non-crystalline In–Ga–Zn oxide with [In]:[Ga]:[Zn] = 1:3:6, O atom (bonded to 2 Ga and 1 Zn; 1.95 Å from the defect) at an O vacancy holding two H (charge +2; as one H on metal and a hydroxyl; the missing O was bonded to 2 Ga and 1 Zn; nearest metals Ga at 1.8 Å, Ga at 1.9 Å, Zn at 2.6 Å, Zn at 3.2 Å and Ga at 3.4 Å) / LAK on r2SCAN geometries (remark: such values missed their lab check; a learned potential made the glass) / nuclear quadrupole coupling constant C_Q of ¹⁷O 3.26 MHz
non-crystalline In–Ga–Zn oxide with [In]:[Ga]:[Zn] = 1:1:2, O atom (bonded to 2 In, 1 Ga and 1 Zn; 2.87 Å from the defect) at an O vacancy with one H 2.1 Å away (charge -1; as H on metal; the missing O was bonded to 1 Ga and 3 Zn; the metals nearest to the vacant site are Ga at 1.5 Å, Zn at 1.7 Å, Zn at 1.8 Å, Zn at 2.0 Å and Zn at 3.3 Å) / LAK on r2SCAN geometries (remark: such values missed their lab check; a learned potential made the glass; it may ionize in a larger cell; metals trap two of the electrons, and in HSE06 such forms are almost never as stable as charge +1) / nuclear quadrupole coupling constant C_Q of ¹⁷O 2.41 MHz
amorphous indium-gallium oxide (3:1 In:Ga), O atom (bonded to 4 In; 2.98 Å from the defect) at an O vacancy (charge 0; the missing O was bonded to 3 In; nearest metals In at 1.6 Å, In at 1.8 Å, In at 2.3 Å, Ga at 3.6 Å and In at 3.8 Å) / HSE06 on r2SCAN geometries (remark: such values missed their lab check; a learned potential made the glass) / nuclear quadrupole coupling constant C_Q of ¹⁷O 0.93 MHz
amorphous In-Ga oxide (In:Ga = 1:5), O atom (of a hydroxyl; neighbours Ga at 1.98 Å (which has 6 O), In at 2.23 Å (7 O); H at 0.964 Å; 0.96 Å from the defect) at interstitial H (charge -1; as a hydroxyl; nearest metals Ga at 2.6 Å, In at 2.7 Å, Ga at 2.8 Å, Ga at 3.1 Å and Ga at 3.2 Å) / r2SCAN (remark: such values missed their lab check; a learned potential made the glass; metals trap two of the electrons, and in HSE06 such forms are almost never as stable as charge +1; includes a lasting rearrangement of the glass) / nuclear quadrupole coupling constant C_Q of ¹⁷O -7.33 MHz / η (EFG) 0.69
amorphous indium-zinc oxide (1:1 In:Zn), O atom (neighbours Zn at 1.98 Å (which has 5 O), In at 2.07 Å (5 O), In at 2.20 Å (6 O); 2.72 Å from the defect) at interstitial H (charge -1; as H on metal; nearest metals Zn at 1.7 Å, Zn at 1.7 Å, Zn at 2.1 Å, In at 3.4 Å and Zn at 3.5 Å) / HSE06 on r2SCAN geometries (remark: such values missed their lab check; a learned potential made the glass; usually not the lowest form at this charge; includes a lasting rearrangement of the glass) / nuclear quadrupole coupling constant C_Q of ¹⁷O 4.32 MHz / η (EFG) 0.70
amorphous InGaZnO4 (a-InGaZnO4), O atom (bonded to 1 In and 3 Zn; 2.90 Å from the defect) at an O vacancy with one H 2.7 Å away (charge -1; as H on metal; the missing O was bonded to 1 In and 3 Zn; the metals nearest to the vacant site are In at 1.4 Å, Zn at 2.2 Å, Zn at 2.4 Å, Zn at 3.0 Å and In at 3.2 Å) / LAK on r2SCAN geometries (remark: such values missed their lab check; a learned potential made the glass; metals trap two of the electrons, and in HSE06 such forms are almost never as stable as charge +1; includes a lasting rearrangement of the glass) / nuclear quadrupole coupling constant C_Q of ¹⁷O 0.91 MHz
non-crystalline In–Ga–Zn oxide with [In]:[Ga]:[Zn] = 1:3:2, O atom (bonded to 2 In, 1 Ga and 1 Zn; to 2 In and 1 Ga without the defect; 3.34 Å from the defect) at an O vacancy (charge 0; the missing O was bonded to 1 In and 2 Ga; nearest metals Ga at 1.6 Å, Ga at 1.8 Å, In at 2.5 Å, Ga at 3.0 Å and Zn at 3.2 Å) / r2SCAN (remark: such values missed their lab check; a learned potential made the glass) / nuclear quadrupole coupling constant C_Q of ¹⁷O 3.87 MHz / η (EFG) 0.40
amorphous In-Ga-Zn oxide (In:Ga:Zn = 4:1:1), O atom (bonded to 1 In, 1 Ga and 2 Zn; to 1 In, 1 Ga and 1 Zn without the defect; 3.55 Å from the defect) at an O vacancy with one H 3.5 Å away (charge -1; as H on metal; the missing O was bonded to 2 In and 1 Ga; the metals nearest to the vacant site are In at 1.7 Å, In at 1.8 Å, In at 2.1 Å, In at 3.0 Å and In at 3.6 Å) / LAK on r2SCAN geometries (remark: such values missed their lab check; a learned potential made the glass; it may ionize in a larger cell; metals trap two of the electrons, and in HSE06 such forms are almost never as stable as charge +1) / nuclear quadrupole coupling constant C_Q of ¹⁷O 2.55 MHz
amorphous gallium-zinc oxide (5:1 Ga:Zn), O atom (bonded to 2 Ga and 1 Zn; 2.68 Å from the defect) at interstitial H (charge +1; as a hydroxyl; nearest metals Ga at 2.5 Å, Ga at 2.6 Å, Ga at 3.1 Å, Ga at 3.4 Å and Ga at 3.5 Å) / LAK on r2SCAN geometries (remark: such values missed their lab check; a learned potential made the glass) / nuclear quadrupole coupling constant C_Q of ¹⁷O 4.30 MHz
amorphous gallium-zinc oxide (1:2 Ga:Zn), O atom (bonded to 4 Zn; 3.72 Å from the defect) at an O vacancy (charge 0; the missing O was bonded to 1 Ga and 3 Zn; nearest metals Zn at 1.4 Å, Ga at 1.7 Å, Zn at 1.9 Å, Zn at 2.4 Å and Zn at 3.4 Å) / r2SCAN (remark: such values missed their lab check; a learned potential made the glass) / nuclear quadrupole coupling constant C_Q of ¹⁷O 2.20 MHz / η (EFG) 0.56
non-crystalline In–Ga–Zn oxide with [In]:[Ga]:[Zn] = 3:2:1, O atom (bonded to 3 In and 1 Ga; 3.17 Å from the defect) at interstitial H (charge -1; as H on metal; nearest metals Zn at 1.6 Å, In at 1.9 Å, In at 2.8 Å, Ga at 3.1 Å and In at 3.4 Å) / r2SCAN (remark: such values missed their lab check; a learned potential made the glass; usually not the lowest form at this charge; includes a lasting rearrangement of the glass) / nuclear quadrupole coupling constant C_Q of ¹⁷O -2.66 MHz / η (EFG) 0.68
amorphous In-Ga-Zn oxide (In:Ga:Zn = 3:1:1), O atom (of a hydroxyl; neighbours Zn at 1.91 Å (which has 5 O), In at 2.15 Å (6 O), In at 2.59 Å (6 O); H at 0.999 Å; 1.0 Å from the defect) at interstitial H (charge -1; as a hydroxyl; nearest metals Zn at 2.3 Å, In at 2.4 Å, In at 2.5 Å, In at 3.0 Å and In at 3.2 Å) / HSE06 on r2SCAN geometries (remark: such values missed their lab check; a learned potential made the glass; it may ionize in a larger cell; metals trap two of the electrons, and in HSE06 such forms are almost never as stable as charge +1; the sign means little, as η is near 1) / nuclear quadrupole coupling constant C_Q of ¹⁷O 4.11 MHz / η (EFG) 0.99
amorphous indium-gallium oxide (1:2 In:Ga), O atom (bonded to 3 In and 1 Ga at 1.91 to 2.21 Å), no defects, quench #5 / r2SCAN with semicore states (remark: such values missed their lab check; a learned potential made the glass) / nuclear quadrupole coupling constant C_Q of ¹⁷O 1.39 MHz
amorphous In-Ga-Zn oxide (In:Ga:Zn = 1:1:4), O atom (bonded to 2 In and 2 Zn; 2.62 Å from the defect) at an O vacancy holding one H (charge -1; as H on metal; the missing O was bonded to 1 In and 2 Zn; nearest metals Zn at 1.6 Å, Zn at 1.8 Å, In at 1.8 Å, In at 2.8 Å and Zn at 2.8 Å) / HSE06 on r2SCAN geometries (remark: such values missed their lab check; a learned potential made the glass; metals trap two of the electrons, and in HSE06 such forms are almost never as stable as charge +1) / nuclear quadrupole coupling constant C_Q of ¹⁷O -2.32 MHz
non-crystalline In–Ga–Zn oxide with [In]:[Ga]:[Zn] = 1:4:1, O atom (bonded to 1 In, 1 Ga and 1 Zn; 3.36 Å from the defect) at interstitial H (charge +1; as a hydroxyl; nearest metals Ga at 2.3 Å, In at 2.8 Å, Ga at 3.0 Å, Zn at 3.1 Å and Ga at 3.2 Å) / LAK on r2SCAN geometries (remark: such values missed their lab check; a learned potential made the glass; includes a lasting rearrangement of the glass) / nuclear quadrupole coupling constant C_Q of ¹⁷O 4.05 MHz
non-crystalline In–Ga–Zn oxide with [In]:[Ga]:[Zn] = 1:2:1, O atom (of a hydroxyl; neighbours In at 2.15 Å (which has 6 O), In at 2.36 Å (6 O), In at 2.47 Å (6 O); H at 0.972 Å; 0.97 Å from the defect) at interstitial H (charge -1; as a hydroxyl; nearest metals In at 2.7 Å, In at 2.9 Å, Ga at 3.1 Å, Ga at 3.2 Å and In at 3.2 Å) / r2SCAN (remark: such values missed their lab check; a learned potential made the glass; metals trap two of the electrons, and in HSE06 such forms are almost never as stable as charge +1; includes a lasting rearrangement of the glass) / nuclear quadrupole coupling constant C_Q of ¹⁷O -6.08 MHz / η (EFG) 0.29
amorphous gallium-zinc oxide (2:1 Ga:Zn), O atom (bonded to 2 Ga and 1 Zn at 1.85 to 2.00 Å) (the lower in coupling of 2 such), no defects, quench #8 / r2SCAN with semicore states (remark: such values missed their lab check; a learned potential made the glass; the sign means little, as η is near 1) / nuclear quadrupole coupling constant C_Q of ¹⁷O 5.01 MHz
non-crystalline In–Ga–Zn oxide with [In]:[Ga]:[Zn] = 5:1:3, O atom (bonded to 2 In and 1 Ga at 1.81 to 2.24 Å), no defects, quench #5 / r2SCAN with semicore states (remark: such values missed their lab check; a learned potential made the glass; the sign means little, as η is near 1) / nuclear quadrupole coupling constant C_Q of ¹⁷O -2.70 MHz
amorphous indium-zinc oxide (1:5 In:Zn), O atom (bonded to 4 Zn at 1.88 to 1.99 Å), no defects, quench #5 / r2SCAN with semicore states (remark: such values missed their lab check; a learned potential made the glass) / nuclear quadrupole coupling constant C_Q of ¹⁷O -1.59 MHz
amorphous In-Ga oxide (In:Ga = 1:1), O atom (neighbours Ga at 1.88 Å (which has 4 O), In at 2.09 Å (6 O), In at 2.21 Å (4 O); 2.35 Å from the defect) at an O vacancy with one H 2.1 Å away (charge -1; as H on metal; the missing O was bonded to 1 In and 2 Ga; the metals nearest to the vacant site are Ga at 1.4 Å, In at 1.7 Å, Ga at 2.5 Å, Ga at 3.4 Å and Ga at 3.4 Å) / HSE06 on r2SCAN geometries (remark: such values missed their lab check; a learned potential made the glass; the structure isn't a minimum in HSE06; metals trap two of the electrons, and in HSE06 such forms are almost never as stable as charge +1) / nuclear quadrupole coupling constant C_Q of ¹⁷O 3.24 MHz / η (EFG) 0.02
amorphous In-Zn oxide (In:Zn = 2:1), O atom (bonded to 2 In and 1 Zn; 3.50 Å from the defect) at an O vacancy holding one H (charge -1; as H on metal; the missing O was bonded to 3 In; nearest metals In at 1.8 Å, In at 2.1 Å, In at 2.7 Å, In at 3.5 Å and In at 3.6 Å) / HSE06 on r2SCAN geometries (remark: such values missed their lab check; a learned potential made the glass; it may ionize in a larger cell; metals trap two of the electrons, and in HSE06 such forms are almost never as stable as charge +1) / nuclear quadrupole coupling constant C_Q of ¹⁷O 5.33 MHz
non-crystalline In–Ga–Zn oxide with [In]:[Ga]:[Zn] = 5:1:6, O atom (neighbours Zn at 1.91 Å (which has 5 O), Zn at 1.93 Å (5 O), Zn at 1.95 Å (5 O), Ga at 2.08 Å (5 O); 3.65 Å from the defect) at an O vacancy holding one H (charge +1; as H on metal; the missing O was bonded to 2 In and 2 Zn; nearest metals Zn at 2.0 Å, In at 2.1 Å, In at 2.1 Å, Ga at 3.7 Å and Ga at 3.7 Å) / LAK on r2SCAN geometries (remark: such values missed their lab check; a learned potential made the glass; includes a lasting rearrangement of the glass) / nuclear quadrupole coupling constant C_Q of ¹⁷O -2.32 MHz / η (EFG) 0.47
amorphous In2O3 (a-In2O3), O atom (bonded to 3 In; 2.93 Å from the defect) at an O vacancy holding one H (charge +1; as H on metal; the missing O was bonded to 3 In; nearest metals In at 2.1 Å, In at 2.2 Å, In at 2.3 Å, In at 3.1 Å and In at 3.2 Å) / HSE06 on r2SCAN geometries (remark: such values missed their lab check; a learned potential made the glass) / nuclear quadrupole coupling constant C_Q of ¹⁷O 5.78 MHz
amorphous indium-zinc oxide (1:3 In:Zn), O atom (bonded to 1 In and 3 Zn; 3.49 Å from the defect) at an O vacancy (charge +2; the missing O was bonded to 1 In and 3 Zn; nearest metals Zn at 2.4 Å, In at 2.4 Å, Zn at 2.5 Å, Zn at 2.7 Å and Zn at 2.9 Å) / HSE06 on r2SCAN geometries (remark: such values missed their lab check; a learned potential made the glass) / nuclear quadrupole coupling constant C_Q of ¹⁷O 4.52 MHz
amorphous Ga-Zn oxide (Ga:Zn = 1:5), O atom (bonded to 4 Zn; 3.18 Å from the defect) at interstitial H (charge +1; as a hydroxyl; nearest metals Zn at 2.3 Å, Zn at 2.5 Å, Zn at 2.5 Å, Zn at 2.6 Å and Zn at 2.7 Å) / HSE06 on r2SCAN geometries (remark: such values missed their lab check; a learned potential made the glass) / nuclear quadrupole coupling constant C_Q of ¹⁷O 2.31 MHz
non-crystalline In–Ga–Zn oxide with [In]:[Ga]:[Zn] = 2:1:3, O atom (bonded to 1 Ga and 2 Zn at 1.82 to 1.92 Å), no defects, quench #7 / LAK on r2SCAN geometries (remark: such values missed their lab check; a learned potential made the glass) / nuclear quadrupole coupling constant C_Q of ¹⁷O -2.98 MHz
amorphous Ga-Zn oxide (Ga:Zn = 1:1), O atom (bonded to 1 Ga and 2 Zn; 3.97 Å from the defect) at an O vacancy holding two H (charge 0; as two H on metals; the missing O was bonded to 1 Ga and 2 Zn; nearest metals Ga at 1.8 Å, Zn at 2.0 Å, Zn at 2.1 Å, Zn at 2.8 Å and Zn at 3.7 Å) / HSE06 on r2SCAN geometries (remark: such values missed their lab check; a learned potential made the glass) / nuclear quadrupole coupling constant C_Q of ¹⁷O 5.07 MHz
non-crystalline In–Ga–Zn oxide with [In]:[Ga]:[Zn] = 2:3:1, O atom (bonded to 2 In and 1 Zn; 3.09 Å from the defect) at an O vacancy (charge 0; the missing O was bonded to 1 In and 2 Ga; nearest metals Ga at 1.7 Å, Ga at 1.8 Å, In at 2.6 Å, In at 3.2 Å and Zn at 3.5 Å) / HSE06 on r2SCAN geometries (remark: such values missed their lab check; a learned potential made the glass) / nuclear quadrupole coupling constant C_Q of ¹⁷O 3.32 MHz
amorphous indium-zinc oxide (1:2 In:Zn), O atom (bonded to 2 In and 2 Zn; 3.46 Å from the defect) at interstitial H (charge +1; as a hydroxyl; nearest metals Zn at 2.3 Å, Zn at 2.4 Å, Zn at 2.6 Å, Zn at 2.6 Å and Zn at 2.6 Å) / LAK on r2SCAN geometries (remark: such values missed their lab check; a learned potential made the glass; the sign means little, as η is near 1) / nuclear quadrupole coupling constant C_Q of ¹⁷O -1.84 MHz
amorphous indium-zinc oxide (5:1 In:Zn), O atom (bonded to 2 In and 2 Zn at 2.00 to 2.26 Å), no defects, quench #4 / r2SCAN with semicore states (remark: such values missed their lab check; a learned potential made the glass) / nuclear quadrupole coupling constant C_Q of ¹⁷O -1.77 MHz
amorphous Ga2O3 (a-Ga2O3), O atom (bonded to 3 Ga; 2.92 Å from the defect) at an O vacancy holding one H (charge -1; as H on metal; the missing O was bonded to 3 Ga; nearest metals Ga at 1.5 Å, Ga at 1.8 Å, Ga at 2.2 Å, Ga at 3.3 Å and Ga at 3.4 Å) / r2SCAN (remark: such values missed their lab check; a learned potential made the glass; metals trap two of the electrons) / nuclear quadrupole coupling constant C_Q of ¹⁷O 5.94 MHz / η (EFG) 0.24
amorphous In-Ga oxide (In:Ga = 2:1), O atom (bonded to 2 In and 1 Ga; 3.76 Å from the defect) at interstitial H (charge -1; as H on metal; nearest metals Ga at 1.6 Å, In at 2.3 Å, In at 2.9 Å, In at 3.5 Å and In at 3.6 Å) / LAK on r2SCAN geometries (remark: such values missed their lab check; a learned potential made the glass; usually not the lowest form at this charge; includes a lasting rearrangement of the glass) / nuclear quadrupole coupling constant C_Q of ¹⁷O 5.15 MHz